Formula; Space group; Theory; Elastic stiffness c44 [GPa]; ν_VRH; Longitudinal wave velocity of the polycrystalline aggregate [km s⁻¹]; S-wave velocity of the polycrystalline material [km s⁻¹]; Elastic Debye temperature θ_D [K]
RhReHf2; No. 123; PET-OMat-S (machine-learned potential); 75.81; 0.306; 4.432; 2.341; 300.2